Computed values

Q: What does LAK give for SnGe6C (Pm) (remark: doubtful: it includes the strain energy of another functional's geometry)?
A: The formation energy is 0.44 eV/atom.

Task: estimate the PBE result for wurtzite InAs (P63mc) (at 1 GPa).
Answer: change in volume -1.958 %

Task: estimate the HSEsol result for Fe3LaB4O12 (R32) (remark: not the ground state).
Answer: theoretical band gap 3.36 eV

Q: What does vdW-DF give for LiAg3S2 (Ibam) (-0.75% axial strain in the [100] direction)?
A: The theoretical smallest direct gap is 1.952 eV.